Simulation summary

Cr2 Fe2 Si5 V2 [Ibam] by PBE → magnetic moment 0.27 μ_B/atom
ordered Hf₀.₇₅Zr₀.₂₅O₂ [C2/m], under biaxial strain of -3% in the (001) plane by LDA → E(ε) − E(0) 21.92 meV per atom, average in-plane normal stress (+ tensile, − compressive) -9.420 GPa
In2 Na2 S3 [C2/m] by PET-MAD-S 1.6 (machine-learned potential) → volume per atom 24.6 Å³/atom
Sc5Al2As7 [C2/m] by r2SCAN → formation energy -1.16 eV per atom
Ni1 Si2 Ti1 [P4/mmm], under biaxial strain of -1% in the (001) plane by PBEsol → (001) out-of-plane strain 0.856 %
Ba1 I1 N1 Sr1 [R3m] by PBE → G_VRH 19.69 GPa, aggregate Young's modulus Y (VRH) 50.29 GPa, elastic tensor component C11 65.08 GPa, elastic tensor component C12 28.72 GPa, elastic tensor component C13 19.48 GPa
O5 Pb2 Sn1 Zn1 [P3m1], under biaxial strain of +0.8% in the (0001) plane by rev-vdW-DF2 → lattice parameter a 3.378 Å, lattice parameter c 14.67 Å, volumetric mass density 7.772 g/cm3, average nearest-neighbour interatomic distance 2.165 Å, shortest Sn–neighbor distance in the first coordination shell 2.141 Å, maximum distance from Sn to its first-shell neighbors 2.204 Å
O4 Si1 Zr1 [Pmma] by PBE (remark: doubtful) → harmonic average of the effective mass of holes over crystal directions 1.553 m_0
Sc2HfO5 [Cmc21], on the lattice of Sc2TiO5 by PBEsol → calculated direct gap Eg,dir 4.890 eV
Ge1 O8 Si2 Sn1 [Pmmm] by MACE-MPA-0 (machine-learned potential) → lowest zone-center optical phonon frequency (negative if imaginary) 126.9 cm-1
Cu1 Sn3 Zr5 [P6₃/mcm], +3% strain applied along the [0001] axis by r2SCAN+rVV10 → D(E) averaged from about 0.4 eV below to about 0.4 eV above EF 0.770 states/eV per atom
Ag3 Ca2 Ga3 [Pm] by PBE → lattice parameter a 5.938 Å, cell length b 4.481 Å, lattice parameter c 7.105 Å, volumetric mass density 5.918 g/cm3, average nearest-neighbour interatomic distance 2.873 Å, β (conventional cell) 114.6 deg
BaCu3Ru4O12 [Im-3] by LDA+U → D(E) averaged from about 0.4 eV below to about 0.4 eV above EF 0.788 states/eV per atom, spin polarization near the Fermi level 16.48 %, highest spin moment of any atom 0.342 Bohr magnetons
ordered GaTe₀.₅Se₀.₅ [P3m1], under biaxial strain of -2.4% in the (0001) plane by PBE+D3(BJ) → (0001) out-of-plane strain 1.486 %
MoReS3Te [P3m1] by vdW-DF-cx → D(E) averaged from about 0.2 eV below to about 0.2 eV above EF 0.476 states/eV per atom
ordered Hf₀.₅Zr₀.₅Cl₄ [P1̄], under biaxial strain of -3.6% in the (100) plane by PET-MAD-S 1.6+D3(BJ) (machine-learned potential) → E(ε) − E(0) 5.089 meV per atom, average in-plane normal stress (+ tensile, − compressive) -0.890 GPa